PBEsol predicts that the (10-11) facet of tantalum vanadium nitride Ta2VN3 in P-62m (4.8 Å slab) has a surface energy of 2.57 J/m2.

PBE gives the (100) facet of HInO2 in Pmn21 (9.9 Å slab) (remark: doubtful: it includes the strain energy of another functional's geometry) a surface energy of 1.07 J/m2.

PET-OMat-S (machine-learned potential) predicts that the (010) surface of ScNiSi in Pnma (4.0 Å film) has a surface energy of 1.71 J/m2.

In the lab, Pd (fcc, Fm-3m) shows a mean surface energy of 2.1 J/m². MACE-MPA-0 (machine-learned potential) predicts that the (001) surface of Pd in Fm-3m (9.7 Å film) has a surface energy of 1.60 J/m2.

PBEsol predicts that the (010) facet of Pt2Mo-type VNi2 (5.3 Å slab) has a surface energy of 3.27 J/m2.

WC gives the (110) facet of niobium nickel silicide NbNiSi in F-43m (4.0 Å slab) (remark: doubtful: it includes the strain energy of another functional's geometry) a surface energy of 2.32 J/m2.

BLYP predicts that the (001) facet of delta-hafnium mononitride (9.0 Å slab) (remark: doubtful: it includes the strain energy of another functional's geometry) has a surface energy of 1.18 J/m2.

PET-OMat-S (machine-learned potential) predicts that the (10-10) surface of Mo3CrN4 in P-3m1 (9.8 Å film) has a surface energy of 1.66 J/m2.

PET-OMat-S (machine-learned potential) gives the (101) facet of potassium nickel selenide KNi2Se2 in I4/mmm (3.7 Å slab) a surface energy of 0.28 J/m2.

PBEsol gives the (11-20) facet of ordered Ga0.5Al0.5P0.5Sb0.5 in R3m (4.1 Å slab) a surface energy of 0.54 J/m2.

r2SCAN predicts that the (010) facet of Ag-Cu-Al compound Ag2CuAl in Cm (5.9 Å slab) has a surface energy of 1.24 J/m2.

PET-OMAD-S (machine-learned potential) predicts that the (010) surface of HfWO4 in Cmmm (7.0 Å film) has a surface energy of 1.04 J/m2.

PBEsol predicts that the (100) surface of Th2CoN3 in Immm (3.5 Å film) has a surface energy of 1.61 J/m2.

CHGNet 0.3.0 (machine-learned potential) gives the (10-10) facet of Cu-Bi compound CuBi in P63/mmc (11.3 Å slab) a surface energy of 0.37 J/m2.

When Fe (phase not stated) is measured, the mean surface energy is 2 J/m² (solid, at elevated temperature). PBE gives the (10-11) surface of hcp Fe in P63/mmc (5.6 Å film) (remark: doubtful) a surface energy of 3.32 J/m2.

PBEsol predicts that the (001) facet of tetragonal CuZr2 (22.1 Å slab) has a surface energy of 2.31 J/m2.

optB88-vdW predicts that the (001) facet of Ti-Mo-Al compound TiMoAl4 in C2/m (18.1 Å slab) (remark: doubtful: it includes the strain energy of another functional's geometry) has a surface energy of 1.69 J/m2.

PBE gives the (11-20) surface of LaTiAl4 in P6/mmm (6.7 Å film) (remark: doubtful: it includes the strain energy of another functional's geometry) a surface energy of 1.11 J/m2.

PBEsol gives the (010) facet of CdSbS2Br in C2/m (5.9 Å slab) a surface energy of 0.53 J/m2.

r2SCAN gives the (10-10) surface of PbZnSSe in P63mc (3.4 Å film) a surface energy of 0.29 J/m2.

PBEsol gives the (100) surface of tetragonal YOCl in P4/nmm (9.8 Å film) (remark: doubtful: it includes the strain energy of another functional's geometry) a surface energy of 0.85 J/m2.

LDA gives the (110) facet of CsCl-type iron monoaluminide (8.3 Å slab) (remark: doubtful: it includes the strain energy of another functional's geometry) a surface energy of 2.52 J/m2.

PBE predicts that the (010) facet of ordered Sc0.5In0.5N in Cmmm (18.3 Å slab) has a surface energy of 0.90 J/m2.

PBEsol gives the (110) facet of hafnium cobalt silicide HfCoSi in F-43m (4.0 Å slab) a surface energy of 2.02 J/m2.